DFT results

With r2SCAN meta-GGA, we obtain for CdBeTe2 (I-42d, no. 122) a magnetic moment of 0.00 Bohr magnetons per atom. Calculations on V4O7 (P-1) with r²SCAN+U with independent particles and r²SCAN+U's gap, at long wavelengths yield a static birefringence Δn (IPA) of 0.857 and an independent-particle refractive index in the long-wavelength limit of 3.37. Calculations on TlPr4Te3 (I4/mmm, no. 139) with r²SCAN+rVV10, from the optical spectrum yield an intraband plasma frequency of 3.00 eV. Calculations on the (501) surface plane of Ag2ZnIn2S5 (C2221, no. 20) with r2SCAN meta-GGA yield a surface formation energy of 0.47 J/m². With r2SCAN meta-GGA, we obtain for Na4MgSi2Se6 (C2) a shear elastic modulus of 21 GPa and a Young's modulus of 51 GPa. Calculations on the (120) surface plane of GaAlN2 (Pna21, no. 33) with r2SCAN meta-GGA yield an ionization potential (IP) of 5.82 eV. With r²SCAN, with HSE06's ε∞, we obtain for double perovskite Sr2YOsO6 a highest zone-centre phonon wavenumber with the longitudinal-optical (LO) correction of 784 cm-1 and a birefringence in the static limit of 0.113. Calculations on Ba2S3 (I41md, no. 109) with r²SCAN+U+rVV10 yield a calculated smallest direct band-gap energy E_g,dir of 1.80 eV. Calculations on BaAl2Se2S2 (Cccm, no. 66) with HSE06, with r²SCAN's spin-orbit correction yield a calculated photodiode band gap of 4.29 eV. Calculations on the (100) surface plane of MnFe5Al6 (Cmmm, no. 65) with r2SCAN meta-GGA yield an E_vac − E_F of 4.55 eV. With r²SCAN, with independent particles, we obtain for TiV2N (P4/nmm, no. 129) a film extinction coefficient at 248 nm of 2.62 and a n_film(248 nm) of 1.74. With r²SCAN+rVV10, we obtain for Li2ZnSnSe4 (Pc, no. 7) a magnetic moment of 0.00 Bohr magnetons per atom.